{"compound": "BaTiRuO6 (barium titanium ruthenium oxide)", "space_group": "P-31m", "system": "under 4.5 GPa pressure", "method": "DFT (PBEsol)", "volume [Å³ per atom]": 13.5}
{"compound": "iodine trichloride", "space_group": "P-1", "method": "mTASK", "remark": "doubtful", "mean electron mass [electron masses]": 1.08}
{"compound": "ordered W0.5Mo0.5S1.5Se0.5", "system": "sheet, uniaxially strained in-plane by -1%, normal to a shortest lattice vector", "method": "PET-OMat-S (machine-learned potential)", "energy relative to the unstrained cell [meV/atom]": 1.076, "uniaxial stress, positive in tension [N/m]": -1.155}
{"compound": "Pb4CdSeTe4", "space_group": "Imm2", "method": "DFT (PBEsol)", "energy of formation [eV per atom]": -0.37}
{"compound": "Ir-Pt-Ni compound IrPt4Ni3", "space_group": "I4/mmm", "method": "MACE-MPA-0 (machine-learned potential)", "lowest optical phonon at the zone centre (negative if imaginary) [cm⁻¹]": 80.47}
{"compound": "S", "space_group": "Pnnm", "system": "+0.8% biaxial strain in the (010) plane", "method": "evGW0@r2SCAN", "calculated smallest direct gap [eV]": 4.038}
{"compound": "Ti2WAl3", "space_group": "Cmmm", "method": "vdW-DF-cx", "remark": "doubtful: it includes the strain energy of another functional's geometry", "energy of formation [eV per atom]": -0.29}
{"compound": "LiHfPd2", "space_group": "Fm-3m", "method": "BLYP", "bulk modulus [GPa]": 111}
{"compound": "W-Ni compound W6Ni7", "space_group": "R-3m", "method": "MEAM (force field)", "remark": "without LO-TO splitting", "top optical phonon [cm⁻¹]": 1623}
{"compound": "yttrium sulfide", "space_group": "P21/m", "system": "lattice parameters set to Bi2S3 values", "method": "DFT (PBEsol)", "bulk modulus [GPa]": 21}
{"compound": "Pt5CdSi (platinum cadmium silicide)", "space_group": "P4/mmm", "method": "HISS+SOC", "density of states within about 0.2 eV of the Fermi level [states/eV per atom]": 0.404}
{"compound": "Sr2BiTaO6 (strontium bismuth tantalum oxide)", "space_group": "Fm-3m", "method": "SCAN", "calculated band gap [eV]": 2.59}
{"compound": "Rh-Pt-Ag-Al compound RhPtAg2Al4", "space_group": "P4mm", "method": "DFT-LDA", "remark": "doubtful: it includes the strain energy of another functional's geometry", "energy of formation [eV per atom]": -0.54}
{"compound": "Ba2SrV3O9", "space_group": "P1", "method": "PBE+U", "lattice constant a [Å]": 5.701, "lattice constant b [Å]": 5.705, "lattice constant c [Å]": 13.95}
{"compound": "ScAg2O4", "space_group": "I41/a", "system": "+1.5% uniaxial strain along [001], other dimensions held", "method": "DFT (PBEsol)", "energy relative to the unstrained cell [meV/atom]": 1.859, "uniaxial stress, positive in tension [GPa]": 3.766}
{"compound": "Ti3Si5C8", "space_group": "P3m1", "method": "AM05", "hole mass (harmonic mean over directions) [m_e]": 0.523}
{"compound": "Sc3CoAg2", "space_group": "P4/mmm", "system": "+2.25% biaxial strain in the (001) plane, other dimensions held", "method": "MS0", "net moment [μB per atom]": 0.11}
{"compound": "CaVS3 (calcium vanadium sulfide)", "space_group": "Cmc21", "method": "WC", "net moment [μB per atom]": 0.12}
{"compound": "Sn2ZnSb2 (tin zinc antimonide)", "space_group": "P3m1", "method": "DFT (PBEsol)", "lowest optical phonon at the zone centre (negative if imaginary) [cm⁻¹]": 50.91}
{"compound": "neptunium trihydride", "space_group": "P-3m1", "system": "(0001) plane strained biaxially by +2.4%", "method": "DFT (PBEsol)", "net moment [μB per atom]": 0.00}
{"compound": "ordered InAlAs0.5P2.5", "space_group": "I-4m2", "method": "DFT-LDA", "remark": "doubtful", "density of states within about 0.2 eV of the Fermi level [states/eV per atom]": 0.110}
{"compound": "PbCu4SiS4Se2", "space_group": "Cm", "system": "(001) plane strained biaxially by -3.6%", "method": "DFT (r2SCAN)", "density of states within about 0.4 eV of the Fermi level [states/eV per atom]": 0.323, "energy relative to the unstrained cell [meV/atom]": 19.09, "mean in-plane stress, positive in tension [GPa]": -4.211}
{"compound": "ordered Cs2AuSb0.5P0.5", "space_group": "Amm2", "method": "PET-OMat-S (machine-learned potential)", "remark": "without LO-TO splitting", "top optical phonon [cm⁻¹]": 286}
{"compound": "AlB2-type VB2", "space_group": "P6/mmm", "system": "-0.8% biaxial strain in the (0001) plane", "method": "DFT-LDA", "density of states within about 0.2 eV of the Fermi level [states/eV per atom]": 0.385, "mean Fermi velocity [10⁵ m/s]": 5.141, "energy relative to the unstrained cell [meV/atom]": 2.372, "mean in-plane stress, positive in tension [GPa]": -6.543}